We ran DFT-PBEsol on the (Cl(Se) + Cl(Se)) complex in 2H-tungsten diselenide (2H polytype, at the measured lattice, charge -1, C2v but nearly D3h symmetry) and found that its average Cl–W distance over 3 neighbors for the second of the defect's two Cl atoms is 2.521 Å and its mean separation of one of the defect's two chlorine atoms from 3 neighbouring tungsten atoms is 2.520 Å.
When an O atom (neighbours In at 2.07 Å (which has 6 O), In at 2.10 Å (4 O), In at 2.11 Å (5 O); 2.62 Å from the defect) at an O vacancy holding one H (charge -1; as H on metal; the missing O was bonded to 4 In; nearest metals In at 1.7 Å, In at 2.3 Å, In at 2.4 Å, In at 2.7 Å and In at 3.2 Å) in amorphous indium-gallium oxide (3:1 In:Ga) is calculated with r²SCAN ΔSCF (remark: not checked against measurements; a learned potential made the glass; it may ionize in a larger cell; metals trap two of the electrons, and in HSE06 such forms are almost never as stable as charge +1; without the cell's charged background, about 0.2 eV higher per unit of positive charge), the O 1s XPS binding energy shift vs. the mean over O atoms in the defect-free film is -0.73 eV.
When the (v(Zn) + Hᵢ) complex in zinc telluride (ZnTe) (lowest formation energy configuration for each q) is calculated with DFT-r2SCAN (remark: not checked against measurements), the ΔV_rel (q = -1, EF = EV) is -7.8 Å³, the charge-state -1 relaxation volume, Fermi level pinned to the conduction band edge is -24.0 Å³, the dE_f/dε_∥ ((001) biaxial strain, tension positive, charge state -1, EF = E_VBM) is 22 meV/%, the dE_f/dε for uniaxial stress ∥ [110] (ε > 0 in tension, q = -1, EF = E_VBM, min. over orientations) is 5 meV/% and the max. dE_f/dε over orientations (uniaxial stress ∥ [110], tensile ε > 0, q = -1, EF = E_VBM) is 17 meV/%.
We ran RPBE on r²SCAN geometries on In on P's site in MoP (P-6m2) (remark: not checked against measurements) and found that its heat of solution of indium (references: bulk In and bulk P) is 3.54 eV.
When a Cl atom (bonded to Al; accepting an H bond from O) of intact adsorbed AlMe2Cl on AlN(101̄0) surface with every topmost Al capped by one OH and every topmost N by one H (1.08 nm⁻² coverage) is calculated with r²SCAN ΔSCF on r²SCAN+rVV10 geometries (remark: not checked against measurements; the surface is metastable, as it has a lower form), the EB(Cl 2p3/2) minus EB of Cl bonded to Al in gaseous AlMe2Cl is -1.90 eV, the initial-state part of the Cl 2p3/2 shift (relative to Cl bonded to Al in gaseous AlMe2Cl) is -0.68 eV and the final-state (screening) part of the Cl 2p3/2 shift (relative to Cl bonded to Al in gaseous AlMe2Cl) is -1.22 eV.
We ran RPBE//rev-vdW-DF2 on the reaction SiH4* → SiH3* + H* on Si-terminated tetragonal WSi2(112) precovered with 14.5 Si per nm² (1.24 nm² cell) (remark: not checked against measurements; the surface itself rearranges; the layer rearranges into a lower form than its reference; an adsorbed state may be short-lived; the search may have missed a lower arrangement of the layer) and found that its reaction energy for separately adsorbed reactants and products is -1.24 eV.
We ran r²SCAN+rVV10 on the etch step *GeF + HF(g) → *GeF-F + H (on 1 O) (HF splitting its H-F bond) on fluorinated (110) surface of rutile GeO₂, with terminal and bridging F at 5.6 and 5.6 nm⁻² respectively (computational cell spanning 1.07 nm² in the surface plane) (remark: other bonds change too; sensitive to the slab's thickness) and found that its calculated HOMO–LUMO gap of the thin slab at the transition state, including surface states is 2.64 eV.
We ran r²SCAN+rVV10 on the reaction Si-O + CH3OH → Si-OCH3 + H-O of one molecule with one Si-O bond in amorphous Zn₂SiO₄ network (single Si–O bond (1.58 Å) selected for a low-lying transition state, with the Si under attack coordinated by 4 O and the leaving O coordinated by 1 Si + 1 Zn, angle to the bond 136°, reactant complex (molecule adjacent, unreacted)) (remark: a learned potential made the glass; other bonds change too) and found that its Si–O distance (attacked atom to the molecule's O) is 4.59 Å, its O(molecule)–H(transferred) distance is 0.98 Å and its O(leaving)–H(transferred) distance is 4.48 Å.
When the etch step (*N)2(*NH)SiH + HF(g) → (*N)2(*NH)SiF + H2(g) (HF replacing H) on β-Si₃N₄(0001) surface with 6.0 Si-H and 6.0 NH groups per nm² (computational cell spanning 1.50 nm² in the surface plane) is calculated with RPBE//r²SCAN+rVV10 (remark: r2SCAN+rVV10 missed its lab check on barriers), the energy barrier from the adsorbed reactants to the transition state is 1.55 eV, the TS energy relative to isolated reactants is 1.41 eV and the energy barrier for the back reaction from the adsorbed product complex is 2.70 eV.
When an F atom (in C4F6; bonded to C, and to Ti of the surface; F-C 1.32 Å, F-surface Ti 2.55 Å) of reacted hexafluorobutadiene (rearranged) on pristine (101) facet of anatase TiO₂ (0.86 nm⁻² coverage) is calculated with PBEsol ΔSCF on r²SCAN+rVV10 geometries (remark: not checked against measurements; other products may be lower), the F 1s chemical shift referenced to F bonded to C in gas-phase C₄F₆ (F–C 1.35 Å) is 0.54 eV.
When the reaction NbCl₅* → NbCl₄* + Cl* on Si-terminated NbSi₂(101̄2) precovered with 7.8 Cl per nm² (1.53 nm² of surface per periodic cell) is calculated with harmonic transition-state theory on RPBE//rev-vdW-DF2 (remark: the surface itself rearranges; the layer has a lower arrangement that the search missed; the saddle has no imaginary mode on a rigid slab; the layer rearranges into a higher form than its reference, and a lower one may exist; may be too fast, as any rise to the separated fragments isn't counted; the reactant is unbound in this method, so this means little), the log₁₀ of the forward rate constant kf (s⁻¹) at 200 °C is -42.4, the log₁₀ of the forward rate constant kf (s⁻¹) at 300 °C is -33.3 and the log₁₀ of the forward rate constant kf (s⁻¹) at 400 °C is -26.9.
We ran RPBE on rescaled r²SCAN geometries on interstitial C in ZrSi2 (Cmcm) (another low site, C next to 3 Si and 2 Zr, 1.83 Å from the nearest ideal Si site) (remark: not checked against measurements) and found that its E − E_ref (no ZPE, ref. = most stable site in r2SCAN, with C adjacent to 3 Si + 2 Zr) is 0.08 eV.
When one impact of a neutral 50 eV Ar atom on amorphous SiO2 with 1.4 free OH per nm² (incident at 75° from the normal, on a line that passes 1.09 Å from O 0.7 Å below the top and 0.87 Å from Si 1.7 Å below the top, slab at 0 K, depths below the host's highest atom, negative above it) is calculated with r²SCAN molecular dynamics (remark: the total energy wasn't well conserved; one trajectory, not a mean; a learned potential made the glass), the projectile's kinetic energy 0.8 fs into the simulation is 50.01 eV, the projectile's kinetic energy 5 fs into the simulation is 50.00 eV, the projectile's kinetic energy 9.2 fs into the simulation is 50.02 eV, the projectile's kinetic energy 13.4 fs into the simulation is 50.03 eV, the projectile's kinetic energy 17.6 fs into the simulation is 50.04 eV and the projectile's kinetic energy 21.7 fs into the simulation is 50.04 eV.
When an unsupported (100) film with a thickness of 1.18 nm, made of Sc-Al compound ScAl (Pm3̄m) (7-atomic-layer slab, Al termination on both surfaces, 300 K, current ∥ [010]) is calculated with DFT-r2SCAN (remark: not checked against measurements), the conductance per unit width in the ballistic limit is 5.38 G₀/nm, the area-specific ballistic conductance G_bal/A is 0.353 ×10¹⁵ S/m², the ratio of ballistic conductance per cross-sectional area to that of the bulk is 0.931 and the bulk-normalized conductivity (CRTA, same τ as bulk) is 1.05.
When the v(Be) defect in wurtzite beryllium oxide (P6₃mc) (N↑ − N↓ equivalent to 3 μB at q = +1 and 2 μB at q = 0) is calculated with DFT-HSE06 (remark: the carrier changes its orbital on the way; from an extrapolated curve; such barriers missed their lab check, and real ones can be far lower), the ΔEb for hole capture, q = 0 (classical, from potential energy curves along the configuration coordinate) is 0.02 eV.
When the CH₂C(O)CHC(CH₂)O* + O* → CH₂C(O)CHC(CH)O* + OH* step on the (100) surface of Ir is calculated with harmonic transition-state theory on RPBE//rev-vdW-DF2, the log₁₀(k1/s⁻¹), forward step, per site with θ = 1 for each adsorbed reactant, T = 200 °C is 1.4, the log₁₀(k1/s⁻¹), forward step, per site with θ = 1 for each adsorbed reactant, T = 300 °C is 3.4, the log₁₀(k1/s⁻¹), forward step, per site with θ = 1 for each adsorbed reactant, T = 400 °C is 4.9 and the 300 °C reverse rate constant per site at unit coverages, log10(k/s⁻¹) is 2.0.
When the reaction C2H2* → 2 CH* on Si-terminated Mo3Si(110) precovered with 11.8 N per nm² (1.35 nm² cell) is calculated with harmonic transition-state theory on optB88-vdW//rev-vdW-DF2 (remark: the same calculation in rev-vdW-DF2 missed its lab check on clean surfaces' barriers; the surface itself rearranges; the layer rearranges into a higher form than its reference, and a lower one may exist; the layer has a lower arrangement that the search missed; the layer rearranges into a lower form than its reference; may include a further rebuilding of the surface), the log₁₀ of the forward rate constant kf (s⁻¹) at 200 °C is -2.0, the log₁₀ of the forward rate constant kf (s⁻¹) at 300 °C is 0.6, the log₁₀ of the forward rate constant kf (s⁻¹) at 400 °C is 2.4 and the 300 °C reverse rate constant per site at unit coverages, log10(k/s⁻¹) is -3.4.
We ran RPBE on r²SCAN geometries on potassium diffusing by the vacancy mechanism in tantalum disilicide (TaSi₂) (P6₂22) (substitutional on the Si site, paired with V_Si) (remark: not checked against measurements) and found that its vacancy–solute binding energy, positive for attraction is 1.89 eV.
We ran HSE06 on r²SCAN geometries on an In atom (bonded to 5 O; to 6 O without the defect; 3.86 Å from the defect) at interstitial H (charge -1; as a hydroxyl; nearest metals Zn at 2.4 Å, Zn at 2.5 Å, In at 2.9 Å, Zn at 3.0 Å and In at 3.1 Å) in amorphous indium-zinc oxide (1:2 In:Zn) (remark: such values missed their lab check, which had only other elements; a learned potential made the glass; it may ionize in a larger cell; metals trap two of the electrons, and in HSE06 such forms are almost never as stable as charge +1; includes a lasting rearrangement of the glass) and found that its ¹¹⁵In quadrupolar coupling constant C_Q is 166 MHz.
When a complex of one oxygen vacancy and 2 hydrogen atoms near the interface of SiO₂ on GaN(11̄00) (at a depth of 0.7 Å in amorphous SiO₂ from interface 1) is calculated with DFT-r2SCAN (remark: one site in one model; includes a wider rearrangement of the stack; not checked against measurements), the EB (positive = exothermic binding) from 2 atomic H, same charge +2 on both sides of the reaction is 7.46 eV, the Eb relative to 2 isolated H atoms (Eb > 0 if bound), EF at the valence band maximum of GaN is 7.21 eV and the binding energy relative to 2 free H atoms (positive if bound), Fermi level at mid-gap of GaN is 5.52 eV.
We ran DD-RSH-CAM on the Sc(Zr) defect in HZO (HfZrO₄) (Cmmm) and found that its nearest-neighbour Sc–O distance, charge state +1 is 1.99 Å, its magnitude of the Sc displacement from its lattice site for defect charge +1 is 0.29 Å, its nearest-neighbour Sc–O distance, charge state 0 is 2.03 Å, its magnitude of the Sc displacement from its lattice site for defect charge 0 is 0.14 Å, its nearest-neighbour Sc–O distance, charge state -1 is 2.12 Å and its magnitude of the Sc displacement from its lattice site for defect charge -1 is 0.00 Å.
We ran PW6B95-D3(BJ)//ωB97X-D3(BJ) on the protonolysis reaction SiH₂Cl₂(g) + CH₃SH(g) → SiHCl₂SCH₃(g) + H₂(g) (remark: the same calculation in ωB97M-V missed its lab check on activation energies) and found that its enthalpy of activation at 298 K (singlet pathway, from separated reactants) is 164.8 kJ mol⁻¹.
We ran binary-encounter-Bethe (BEB) theory on Hartree-Fock orbitals with an ωB97M-V threshold on gaseous Sn(tBu)(NMe2) (name: (tert-butyl)(dimethylamido)tin) (remark: this method missed its lab check) and found that its peak electron-impact total ionization cross section (TICS) is 22.9 Å².
When CH₃CH₂C adsorbed on the Si/Ti termination of Ti₅Si₃(0001) is calculated with RPBE//rev-vdW-DF2 (remark: the same calculation in rev-vdW-DF2 missed its lab check; the program warned about an electronic state), the formation energy relative to CH₄(g) and H₂(g) is 2.32 eV.
When the band of the skeletal bend at CH bonded to two C (mixed with the C-C stretch of CH bonded to two C; bend of CH bonded to two C; the highest in wavenumber of 4 such; one mode per cell) at the reacting site after the step O-H* + SiPh(OMe)3 → O-SiPh(OMe)2* + MeOH on hydroxylated α-Al2O3(0001), with 15.3 bridging OH per nm² (1.4 nm² cell) is calculated with r²SCAN+rVV10 (remark: the product may have lower forms), the portion of the band attributable to the stated motion is 42 %.
We ran PBEsol at r²SCAN's lattice on Mg on Zr's site next to Si on Zr's site in monoclinic ZrO2 (P21/c) (charge -2, C1 symmetry, local vibrational mode: the 2nd highest of 3, mainly a stretch of O-Si) (remark: its lab check passed, but had no case like this; the structure may be metastable in r2SCAN) and found that its harmonic wavenumber is 870 1/cm.
When a 2-atom Ir cluster on monolayer h-BN (lowest form found, unreacted with the surface) is calculated with rev-vdW-DF2 (remark: the same calculation in r2SCAN+rVV10 missed its lab check), the average adatom–adatom binding energy per atom of the cluster, isolated-adatom reference (positive = attractive) is 1.65 eV and the single-atom removal energy, referenced to an isolated adatom on the surface is 3.29 eV.
When an In atom (bonded to 5 O; 3.87 Å from the defect) at an O vacancy holding two H (charge 0; as two H on metals; the missing O was bonded to 4 In; nearest metals In at 2.1 Å, In at 2.2 Å, In at 2.3 Å, In at 2.4 Å and Ga at 3.2 Å) in amorphous indium gallium zinc oxide with an atomic ratio of In:Ga:Zn = 4:1:1 is calculated with DFT-r2SCAN (remark: not checked against measurements; a learned potential made the glass; with the core hole its sign may differ), the ΔEB(In 1s, initial state) with respect to the pristine-film In average is -0.16 eV and the In 1s binding energy shift without final-state effects, relative to the same atom in the absence of the defect is -0.02 eV.
We ran RPBE//rev-vdW-DF2 on CH₃CH₂I* → C₂H₅* + I* on Ru(0001) with 3.1 Me-amd per nm² (1.59 nm² cell, Me-amd: N,N'-dimethylacetamidinate) (remark: the clean surface's cell may differ in width) and found that its ΔEa,app (covered − clean), with gas-phase reference states is 2.15 eV.
When the gas-phase dissociative ionization e⁻ + Rh(NMe2) → Rh + NMe2⁺ (rearranged) + 2 e⁻ is calculated with B2GP-PLYP-D3(BJ)//ωB97X-D3(BJ) (remark: not checked against measurements; a ground state's spin is unsure; an atom's spin-orbit lowering may be too small), the thermodynamic threshold (T = 0 K) is 7.93 eV.
We ran rev-vdW-DF2 on SiH₃CH₃ on the Si-terminated (111) facet of TiSi₂ (C54 structure) after preadsorption of 4.4 CH₃CH(CH₃)O per nm² (1.36 nm² of surface per periodic cell) (remark: the surface itself rearranges; the layer rearranges into a lower form than its reference; an adsorbed state may be short-lived; the search may have missed a lower arrangement of the layer) and found that its net Bader charge of the adsorbate is 0.00 e, its change in surface work function after adsorption is 0.01 eV and its maximum harmonic vibrational wavenumber of the adsorbate is 3031 1/cm.
We ran DFT-r2SCAN on O on N's site with added H near the interface of Al2O3 on Al0.25Ga0.75N(0001) (3.6 Å from the Al₂O₃/Ga-face Al₀.₂₅Ga₀.₇₅N(0001) interface (interface 1), on the Al₀.₂₅Ga₀.₇₅N side) (remark: one site in one model; this method missed its lab check) and found that its N–H bond length in charge state +2 is 1.011 Å, its harmonic-approximation N-H stretch wavenumber ν̃ at q = +2 is 3533 1/cm, its anharmonic nitrogen-hydrogen stretching wavenumber, charge +2 is 3393 1/cm, its harmonic N-D bond-stretching wavenumber, charge state q = +2 is 2581 1/cm and its anharmonic N–D stretching-mode wavenumber (q = +2) is 2506 1/cm.